Simulation summary

the gas-phase ion-pair formation e⁻ + InMe(NiPr2) → InMe⁻ + NiPr2⁺ (rearranged) + e⁻ by B2GP-PLYP-D3(BJ)//ωB97X-D3(BJ) (remark: not checked against measurements) → thermochemical threshold E_th(0 K) 6.03 eV
the gas-phase reaction MoCpH(CO)3 → MoCp(CO)3 + H by a collision-limit estimate on CCSD(T)//PBE0-D3(BJ) (remark: not checked against measurements) → log10 k_∞ (s⁻¹), upper bound, 200 °C -15.2, log10 k_∞ (s⁻¹), upper bound, 300 °C -9.7, log10 k_∞ (s⁻¹), upper bound, 400 °C -5.9
the gas-phase reaction ZnH(NMe2) → ZnH2 + MeN=CH2 by PBE0-D3(BJ) (remark: not checked against measurements) → molar enthalpy of reaction, Δ_rH_m, at 298 K 115.6 kJ/mol, entropy of reaction, ΔS_rxn (T = 298 K, P = 1 bar) 138 J/(mol K)
surface reaction SiI2CH2CHCH2_ads → SiICH2CHCH2_ads + I_ads on NiSi(010) terminated by both Ni and Si atoms (axis convention b < a < c) by harmonic transition-state theory on rev-vdW-DF2 (remark: this method missed its lab check on barriers) → log10(k_1/s⁻¹), forward step, T = 200 °C 10.3, log10(k_1/s⁻¹), forward step, T = 300 °C 10.7, log10(k_1/s⁻¹), forward step, T = 400 °C 10.9, lg(k_rev/s⁻¹) at 300 °C, site-normalised, unit coverages 7.4
zinc-blende GaAs in F-43m, interstitial Al by DD-RSH-CAM (remark: a charge may not be stable; a lower state may be missing; this method missed its lab check) → highest thermodynamically stable charge state 3 e
loss of H⁺ from C3H6O3 to give C3H5O3⁻ in water, ligand, in any protonation state: L-lactate by PBE0-D3(BJ)/SMD//B3LYP-D4 with 12 explicit outer waters (remark: the method's mean absolute error on like measurements is 1.6 log units) → −log K_a at 25 °C 1.1
a-SiO2 slab with 4.1 surface OH per nm², reaction O-H* + Ru(C6H6)(chd) → O-Ru(C6H6)(chd·H)* (Ru(C6H6)(chd) = (benzene)(1,3-cyclohexadiene)ruthenium), 1.45 nm² slab cell, gas phase at 10 Pa by transition-state theory on r2SCAN+rVV10 (remark: this method missed its lab check on sticking probabilities; a lower path may exist; one patch of a glass that a learned potential made; the product can fall back, so it assumes a further step that takes 1 s; the slab has a lower form) → log10 of net reaction events per site per second at 150 °C, disregarding competing reactions 0.0, log10 of net reaction events per site per second at 250 °C, disregarding competing reactions -3.0, log10 of net reaction events per site per second at 350 °C, disregarding competing reactions -4.9, log10 of net reaction events per site per second at 450 °C, disregarding competing reactions -6.3
appearance of Cl⁺ from gaseous SF2Cl under electron impact (co-products: SF2 + 2 e⁻) by PBE0-D3(BJ)//ωB97X-D3(BJ) (remark: not checked against measurements) → thermochemical threshold E_th(0 K) 14.33 eV
SiBr2I2 adsorbed on the Si-terminated NbSi2(10-12) surface by rev-vdW-DF2 → shortest I–Nb bond length between adsorbate and surface 3.03 Å, shortest I–Si bond length between adsorbate and surface 3.13 Å, maximum Br-Si bond length within the adsorbate 2.24 Å, maximum Si-I bond length within the adsorbate 2.55 Å
CoSi2 in Fm-3m, free-standing 1.23 nm thick (111) film, 12 atomic layers, both faces Si-terminated and cut 0.77 Å above the next Co layer, with 8.2 H atoms/nm² adsorbed in an ordered layer on the top face by PBEsol on rescaled r2SCAN geometries (remark: this method missed its lab check on elements' work functions) → electron work function W, mean of the top and bottom sides 4.67 eV
Mo(110), with half a layer of O in threefold hollows (2×1), C atom (in C6H13S; bonded to 3 H and C) of reacted HexSH (split into C6H13S (on Mo) and H (on Mo)), coverage 0.89 per nm² by r2SCAN on r2SCAN+rVV10 geometries (remark: other products may be lower; the hole is probably overscreened in this small cell) → Bader charge on C in the core-hole state, including the charge of the hole -1.12 e, adsorbate's uptake of Bader electrons in response to core ionisation (overstates the charge transfer) 0.27
the reaction SiH2I2* → SiH2I* + I* on Si-terminated MnP-type RhSi(011) (axes b < a < c) by r2SCAN+rVV10//rev-vdW-DF2 (remark: not checked against measurements) → ΔE of reaction with adsorbates at infinite separation -1.75 eV
GaAl7N8 in Cm, Zr on Al's site, an ordered alloy, on the 4b site with 4 N neighbours at a mean 1.89 Å by DD-RSH-CAM (remark: less sure for a partly filled d or f shell; a charge may not be stable; a lower state may be missing; this method missed its lab check) → charge-state transition level (−1/−2) referenced to the VBM 5.87 eV, charge-state transition level (−1/−2) under the CBM 0.12 eV
α-titanium in #194, B_i, lowest-energy structure on the migration pathway by RPBE (remark: the same calculation in PBEsol missed its lab check) → V_rel 10.1 Å^3
appearance of F⁺ from gaseous InFI under electron impact (co-products: InI + 2 e⁻) by ωB97M-V//ωB97X-D3(BJ) (remark: not checked against measurements) → thermochemical threshold E_th(0 K) 20.33 eV
CpH adsorbed on Al/Ni-terminated NiAl(110) precovered with 6.4 Al(CH3) per nm², simulation cell of 0.94 nm² in the surface plane by RPBE//rev-vdW-DF2 (remark: the same calculation in rev-vdW-DF2 missed its lab check on clean surfaces; it binds differently on the clean surface) → adsorption energy difference from the bare surface (positive if weaker) -0.39 eV
Ti(OMe)4 adsorbed on Si(100)-(2×1), with one H on each dimer atom, 0.85 intact molecules per nm² by HSE06-D3//r2SCAN+rVV10 (remark: not checked against measurements; counts from the monomer, though the vapour can be largely dimers) → E_ad (negative values indicate attraction to the surface) -0.64 eV
an O vacancy near the interface of amorphous HfO2 on amorphous InGaZn4O7, 6.7 Å into the amorphous InGaZn4O7 from interface 1, at a site bonded to 2 Ga + 1 Zn by TASK (remark: one site in one model; not converged with the cell's size; a lower structure may be missing; the same calculation in HSE06 missed its lab check) → effective U for charge state +1 -2.92 eV
gaseous Mo(MeCp)(CO)(NO), name: carbonyl(methylcyclopentadienyl)(nitrosyl)molybdenum by B2GP-PLYP-D3(BJ)//ωB97X-D3(BJ) (remark: not checked against measurements; spin-contaminated) → E(neutral) − E(anion) with both at the neutral equilibrium geometry 0.60 eV, adiabatic electron affinity E_ea 0.96 eV, VDE of the anion 2.32 eV
H_i in a-Ga-Zn-O (Ga:Zn = 2:1), charge 0, H coordinated to Zn at 1.68 Å, nearest-neighbour O of H at 2.55 Å by r2SCAN (remark: a learned potential made the glass) → Bader charge on H -0.10 e
low-density amorphous structure of InGaZnO4 at 5.24 grams per cubic centimetre, O atom (bonded to 1 In and 2 Ga; 3.04 Å from the defect) at interstitial H (charge -1; as a hydroxyl; nearest metals Ga at 2.5 Å, Zn at 2.5 Å, In at 2.7 Å, Zn at 3.0 Å and In at 3.1 Å) by LAK on r2SCAN geometries (remark: such values missed their lab check; a learned potential made the glass; it may ionize in a larger cell; metals trap two of the electrons, and in HSE06 such forms are almost never as stable as charge +1; includes a lasting rearrangement of the glass) → ¹⁷O NMR quadrupolar coupling parameter C_Q 5.09 MHz
otherwise bare Si0.75Ge0.25(001)-2×1 surface, biaxially strained by −1.0% to match the in-plane lattice of Si, reaction H* + H* → H2(g) (recombinative desorption) at the two atoms of one dimer (Si-H and Ge-H), 2.36 nm² slab cell by transition-state theory on r2SCAN+rVV10 (remark: this method missed its lab check on barriers; a higher saddle may lie on the way; one random arrangement of the alloy; other bonds change too; the surface rearranged as it relaxed) → log10 of the rate coefficient for crossing the barrier, in s⁻¹, at 400 °C -1.1, log10 of the rate coefficient for crossing the barrier, in s⁻¹, at 600 °C 2.3, log10 of the rate coefficient for crossing the barrier, in s⁻¹, at 800 °C 4.4, log10 of the rate coefficient for crossing the barrier, in s⁻¹, at 1000 °C 5.9
gaseous HfCp(OMe), name: (cyclopentadienyl)(methoxo)hafnium by ωB97M-V//ωB97X-D3(BJ) (remark: spin-contaminated) → Hf 6s component of the MO emptied upon vertical ionization 54 %, Hf 5d component of the MO emptied upon vertical ionization 41 %, RMS radius of the orbital vacated by vertical ionization 1.9 Å
supported W_5 cluster on the θ-TaN(0001) surface with a complete NH layer in the next N positions, most stable flat-lying geometry by PBEsol (remark: an idealized termination) → minimum intra-cluster W-W bond length 2.25 Å, minimum distance to surface N atoms 2.00 Å, total Bader charge of the cluster 1.78 e, cluster net spin magnetic moment from Hirshfeld analysis 0.9 μ_B, adhesion energy of the cluster to the support, without cluster relaxation energy (positive = attractive) 4.90 eV